Calculated properties

TaCrCo [Amm2] by r2SCAN → states at the Fermi level 0.99 per eV per atom
NbLa₃O₄Se₂F₂ [Pnma] by r2SCAN → electrons per atom (filled shells, O 2p) 4.8, band centre from the valence band top (filled shells, O 2p) -3.79 eV, electrons per atom (filled shells, Se 4p) 4.6, band centre from the valence band top (filled shells, Se 4p) -1.19 eV, electrons per atom (filled shells, F 2p) 5.5, band centre from the valence band top (filled shells, F 2p) -5.50 eV